According to DFT (PBEsol), tetragonal CoIr4 (space group I4/m) has a density of states within about 0.4 eV of the Fermi energy of 1.131 states/eV per atom, a spin polarisation in the vicinity of the Fermi level of -1.25 % and a maximum site-projected spin moment of 1.087 μB. According to OFR2, B8 AlAs has a density of states within about 0.4 eV of the Fermi energy of 0.212 states/eV per atom. According to r2SCAN+SOC, Na on the Ag site in orthorhombic AgBa2O3 (space group Immm) (substitution level 1/5) has a density of states within about 0.4 eV of the Fermi energy of 0.107 states/eV per atom. According to DFT (PBEsol), tetragonal Ba4LaO5 (space group I4) has a density of states within about 0.4 eV of the Fermi energy of 0.206 states/eV per atom. At the r2SCAN+rVV10 level, Ni substituting for Pt (next to 12 Pt) in Pt7Cu (space group Fm-3m) (1 in 28) shows a density of states within about 0.4 eV of the Fermi energy of 1.113 states/eV per atom. At the DFT (r2SCAN) level, a neutral Ag vacancy in Nb4AgSnC2 (space group P-6m2) (32-atom cell) shows a density of states within about 0.4 eV of the Fermi energy of 0.535 states/eV per atom. At the SOGGA level, a neutral Ga vacancy in Sc3RhGa2 (space group P4/mmm) (24-atom cell) shows a density of states within about 0.4 eV of the Fermi energy of 0.563 states/eV per atom. According to DFT-LDA, Fe substituting for Rh in RhCu2 (space group P-3m1) (1 in 9) has a density of states within about 0.4 eV of the Fermi energy of 0.756 states/eV per atom and a maximum site-projected spin moment of 2.586 μB. According to hybrid DFT (HSE06), a neutral In monovacancy (next to 1 Al, 4 In and 7 Mg) in orthorhombic AlIn6Mg5 (space group Immm) (36-site supercell) has a density of states within about 0.4 eV of the Fermi energy of 0.359 states/eV per atom. At the DFT-LDA level, monoclinic Al6AuHf2Ni2Pt3Zr4 (space group Cm) shows a density of states within about 0.4 eV of the Fermi energy of 0.484 states/eV per atom. According to HISS, a neutral Au monovacancy in tetragonal AuInPd2 (space group P4/mmm) (32-site supercell) has a density of states within about 0.4 eV of the Fermi energy of 0.186 states/eV per atom. According to r2SCAN+rVV10, cubic Cl6Cs2MnTl (space group Fm-3m) has a density of states within about 0.4 eV of the Fermi energy of 0.159 states/eV per atom, a spin polarisation in the vicinity of the Fermi level of 89.75 % and a maximum site-projected spin moment of 4.048 μB.